DFT results

formula & space group & functional & volume per atom [Å3/atom] \\
\hline
Al1 Ga1 In2 S1 Se3 & No. 156 & PBE+D3(BJ) & 26.0 \\